Computed values

At the rev-vdW-DF2 level, Ru(CH3C(CH)C(CH2)CH3) adsorbed on Ru(10-11) shows a shortest bond from adsorbate Ru to surface Ru of 2.41 angstrom, a d_min(C–Ru), adsorbate C to surface Ru of 2.06 angstrom, a d_min(H–Ru), adsorbate H to surface Ru of 1.88 angstrom, a carbon–hydrogen bond length in the adsorbate of 1.19 angstrom, a longest C–C bond in the adsorbed species of 1.52 angstrom and a length of the longest Ru-C bond within the adsorbed species of 2.28 angstrom.